Calculated properties

Q: What does transition-state theory on r²SCAN+rVV10 (no better than guessing on published processes) give for the initial uptake of Si(NCO)4 with no inhibitor on uncovered Cu(111) vs. NH2/NH-terminated amorphous Si3N4 (4.3 and 4.3 per nm² respectively) (precursor pressure at the surface 10 Pa) (remark: this method missed its lab check on sticking probabilities; first steps on ideal surfaces, not a film's selectivity; one patch of a glass that a learned potential made; the limits are for a further step that takes 1 s or no time; the slab has a lower form; this approach missed its lab check on selectivity; uptake on Cu(111) may be too high)?
A: The lower limit of log_10[R_uptake(Cu(111))/R_uptake(Si3N4)] at 350 °C is -6.0 and the upper limit of log10 of the uptake rate on Cu(111) over that on Si3N4 at 350 °C is -4.2.